| formula | space group | method | magnetic moment [μ_B/atom] |
|---|---|---|---|
| trigonal Ba₃FeNb₂O₉ | P3̄m1, trigonal | r²SCAN+U | 0.00 |